Simulation summary

[GGA-PBEsol] monoclinic ordered Hf0.5Ti0.5Si0.5Ge0.5(010) surface in Pm, #6, film thickness 16.5 Å: density of states within about 0.2 eV of the Fermi level = 0.455 states/eV per atom